Computed values

Crystal & Symmetry & System & Method & Remark & Workfunction [eV] \\
\hline
monoclinic Mg7In2Ga2 & C2/m & (100) face, 10.3 Å film & WC & - & 3.35 \\
orthorhombic LaPt2Ge & Pnma & (100) face, 11.4 Å film & r2SCAN & - & 4.63 \\
tetragonal BaWFeP2 & I-4m2 & (100) face, 3.8 Å film & LDA & - & 4.39 \\
tetragonal RuRh2NiAl4 & P4mm & (110) face, 10.5 Å film & LDA & - & 4.91 \\
tetragonal Zr3Fe2Au & P4/mmm & (101) face, 8.9 Å film & r2SCAN & - & 3.81 \\
IrPd2Sn4 & - & (10-11) film, about 11 Å thick (on the ordered crystal's own axes), with Pb for the outermost Sn & r2SCAN & - & 3.97 \\
monoclinic AgGeSeS2 & C2/m & two-dimensional structure, 2 layers & r2SCAN & - & 5.71 \\
trigonal HfWSi2C4 & P3m1 & (11-20) face, 6.4 Å film & r2SCAN+SOC & - & 3.97 \\
HfPd4Zn5 & P4/mmm & (110) surface, 4.4 Å film & HSE06 & - & 4.37 \\
monoclinic Y6Bi5Te & C2/m & (010) face, 19.8 Å film & HISS & - & 3.64 \\
ScPd7Ge2 & - & (100) film, about 8 Å thick (on the ordered crystal's own axes), with Cu for the outermost Pd & HSE06 & doubtful: the cells may differ in a second way, such as a distortion that only some of them made, so their differences needn't come from the stated change & 4.32 \\
cobalt digermanide & - & (100)-oriented slab, about 7 Å thick, with Ni for the outermost Co & HSE06 & - & 4.82 \\
LaPtAuAl2 & - & (100)-oriented slab, about 9 Å thick (on the ordered crystal's own axes), with Ga for the outermost Al & HSEsol & - & 3.91 \\
cubic CrFeSi & F-43m & (110) face, 16.8 Å film & TM & - & 4.70 \\
Sb2Te5 & - & neutral point defect V_Sb in a sheet, 35-atom cell & LDA & - & 4.39 \\
Ca2PtAs2 & - & (001)-oriented slab, about 10 Å thick (on the ordered crystal's own axes) & LDA & - & 4.46 \\